Calculated properties

* tin sulfide SnS in F4̄3m, No. 216: DFT (PBE) (remark: doubtful: the gap is so narrow that the bands may be crossed or inverted) calculated smallest direct gap 0.604 eV; vs lab value: SnS (α, orthorhombic): smallest direct gap = 1.3 eV